r2SCAN meta-GGA run on cubic Mn₂CrAl in Fm-3m finished: largest local moment = 3.73 μB, μ_0M_s = 0.88 T, magnitude of the spin polarisation of the Fermi-level density of states = 25 %
r2SCAN meta-GGA run on Ruddlesden–Popper Ba₃Zr₂O₇ finished: cell volume per atom = 16.1 Å³/atom
r2SCAN meta-GGA run on irarsite (IrAsS) in P2₁3, (100) surface plane finished: r2SCAN-calculated energy of nondissociative adsorption of H₂ = -0.77 eV
r²SCAN with the RPA's correction run on monoclinic Ca₂PaN₃ in C2/c, neutral N monovacancy finished: RPA-corrected E_f(V_N) = 4.29 eV
r²SCAN+rVV10 run on monoclinic Cu₃Ga₄Se₈ in Pm finished: cell volume per atom = 22.2 Å³/atom
r²SCAN+U run on NaCaScWO6 in P21, neutral O vacancy finished: change in net spin moment caused by a single vacancy = 2 μB
r²SCAN+rVV10 run on tetragonal Ba₅Hg₃O(110) in P4/mmm finished: E_surf = 0.52 J m-2
r²SCAN+rVV10 run on cubic BiCu₃Ni₄O₁₂ in Im-3 finished: largest local moment = 0.92 μB, μ_0M_s = 0.25 T, magnitude of the spin polarisation of the Fermi-level density of states = 100 %, E(lowest non-FM order) − E(FM) = 19 meV per magnetic atom